{"formula": "tetragonal Ag1 O1 Rb1", "sg": "I4/mmm", "case": "-0.5% biaxial strain in the (100) plane", "xc": "WC", "calculated band gap [eV]": 1.44}
{"formula": "orthorhombic Co2 Fe2 Mn1 Ni7", "sg": "Amm2", "case": "-1.2% biaxial strain in the (001) plane", "xc": "PBEsol", "longest distance from Fe to its first shell of neighbours [Å]": 2.485, "strain normal to the (001) plane [%]": 0.722}
{"formula": "cubic Al1 Ir4 Zr1", "sg": "F-43m", "xc": "LDA", "formation energy [eV/atom]": -0.37}
{"formula": "monoclinic Al5 Cu2 Ni2 Rh1", "sg": "Cm", "xc": "r2SCAN", "density of states within about 0.2 eV of the Fermi level [states/eV per atom]": 0.349}
{"formula": "Ge2 S1 Se1", "case": "two-dimensional crystal, -1.2% biaxial strain in its plane", "xc": "PBE", "calculated smallest direct gap [eV]": 1.316}
{"formula": "trigonal C2 Ge3 Si3", "sg": "P3m1", "xc": "LDA", "volume [Å³/atom]": 14.8}
{"formula": "orthorhombic Al1 N1 Zr3", "sg": "Cmcm", "xc": "PBE", "volume [Å³/atom]": 17.6}
{"formula": "rhombohedral As1 Cr3 O7", "sg": "R3m", "xc": "PBE+U", "formation energy [eV/atom]": -1.95}
{"formula": "Pb4SSe2Te", "sg": "P3m1", "xc": "r2SCAN", "formation energy [eV/atom]": -0.49}
{"formula": "cubic Ag1 Ni2 Sn1", "sg": "Fm-3m", "case": "+2.4% biaxial strain in the (111) plane, other dimensions held", "xc": "optB88-vdW", "density of states at the Fermi level [states/eV per atom]": 0.614, "mean Fermi velocity [10⁵ m/s]": 5.888}
{"formula": "trigonal Hf1 S2 Se2 Ti1", "sg": "P3m1", "xc": "rev-vdW-DF2", "density [g/cm³]": 5.681, "mean distance to the nearest neighbour [Å]": 2.527, "lattice constant a [Å]": 3.573, "lattice constant c [Å]": 11.86, "mean distance from the Hf site to its 6 nearest neighbours [Å]": 2.588}
{"formula": "Hf2As2S", "sg": "P-3m1", "xc": "PET-OMat-S+D3(BJ) (machine-learned potential)", "remark": "doubtful: the cell is unstable against strain in DFT", "elastic constant C11 [GPa]": 90.64, "elastic constant C12 [GPa]": 0.60, "elastic constant C13 [GPa]": 0.54, "elastic constant C33 [GPa]": -2.35, "elastic constant C44 [GPa]": -35.89}
{"formula": "hexagonal Al1 C4 Si1 W6", "sg": "P-6m2", "xc": "PW91", "remark": "doubtful: it includes the strain energy of another functional's geometry", "formation energy [eV/atom]": 0.13}
{"formula": "rhombohedral Ga1 In3 S2 Se2", "sg": "R3m", "case": "-0.5% biaxial strain in the (0001) plane", "xc": "PBE+D3(BJ)", "hole mass (harmonic mean over directions) [m_e]": 0.239}
{"formula": "TaNb2C3", "sg": "P-3m1", "xc": "PBE", "density of states within about 0.2 eV of the Fermi level [states/eV per atom]": 0.318}
{"formula": "monoclinic As2 Ga3 In1 N2", "sg": "Pm", "case": "at 12 GPa", "xc": "PBE", "volume [Å³/atom]": 16.5}
{"formula": "trigonal S3 Se5 Sn3 Ti1", "sg": "P3m1", "case": "+1% biaxial strain in the (0001) plane, other dimensions held", "xc": "r2SCAN", "remark": "doubtful", "electron effective mass [m_e]": 0.43}
{"formula": "Au2GaBC2", "sg": "P-6m2", "xc": "PBEsol", "volume [Å³/atom]": 12.7}
{"formula": "zinc-blende AlP", "sg": "F-43m", "case": "+3% biaxial strain in the (111) plane", "xc": "HSE06@PBE", "calculated band gap [eV]": 2.11, "measured": "unstrained AlP (zincblende, F-43m): band gap = 2.45 eV (298 K, indirect)"}
{"formula": "In1 S1 Sb1 Te2", "case": "two-dimensional crystal, on the lattice of BiSbSTe2", "xc": "SevenNet-l3i5+D3(BJ) (machine-learned potential)", "lowest optical phonon at the zone centre (negative if imaginary) [cm⁻¹]": 28.42}
{"formula": "cubic C4 V1 Zr3", "sg": "Pm-3m", "case": "-1% biaxial strain in the (110) plane", "xc": "PBE", "calculated band gap [eV]": 0.00}
{"formula": "rhombohedral Ge1 N2 Zn1", "sg": "R-3m", "case": "+0.5% biaxial strain in the (10-10) plane", "xc": "PET-OMAD-S (machine-learned potential)", "energy relative to the unstrained cell [meV/atom]": 0.669, "mean in-plane stress, positive in tension [GPa]": 2.214}
{"formula": "Pb3Mg2S4Se", "sg": "R3m", "xc": "MACE-MPA-0 (machine-learned potential)", "volume [Å³/atom]": 24.0}
{"formula": "hexagonal Hf2 Y1 Zr1", "sg": "P-6m2", "xc": "PBEsol", "volume [Å³/atom]": 23.5}
{"formula": "monoclinic O8 V3 Zr1", "sg": "C2/m", "case": "-2% uniaxial strain along [010]", "xc": "PBEsol", "density of states within about 0.4 eV of the Fermi level [states/eV per atom]": 0.515, "spin polarisation near the Fermi level [%]": 84.41, "largest spin moment on one atom [μB]": 1.008, "energy relative to the unstrained cell [meV/atom]": 3.751, "uniaxial stress, positive in tension [GPa]": -6.176}
{"formula": "monoclinic Al1 As1 In4 P4", "sg": "Cm", "xc": "PBE0", "calculated band gap [eV]": 2.00}
{"formula": "monoclinic Al3 B2 Ga1 P6", "sg": "Cm", "xc": "PET-MAD-S 1.6 (machine-learned potential)", "volume [Å³/atom]": 17.3}
{"formula": "monoclinic Fe1 O3 Zn2", "sg": "C2/c", "xc": "PBE+U", "lattice constant a [Å]": 5.353, "lattice constant b [Å]": 9.270, "lattice constant c [Å]": 5.346, "β of the conventional cell [°]": 110.5}
{"formula": "B1 BaO", "xc": "PBE", "static dielectric constant": 114.4, "measured": "static permittivity = 34 (at 248 and 333 K, 600 MHz)"}
{"formula": "monoclinic Ag3 Ni3 Sn2", "sg": "Pm", "case": "+1.2% biaxial strain in the (001) plane", "xc": "PET-OMat-S (machine-learned potential)", "volume [Å³/atom]": 16.4}
{"formula": "hexagonal La2 Pb1", "sg": "P63/mmc", "xc": "PET-OMat-S (machine-learned potential)", "formation energy [eV/atom]": -0.50}
{"formula": "24R-SiC", "sg": "R3m", "case": "-1.5% biaxial strain in the (0001) plane", "xc": "optB88-vdW", "electron effective mass [m_e]": 0.55, "measured": "unstrained SiC (phase not stated): electron mass = 0.6 m_e (mean value)"}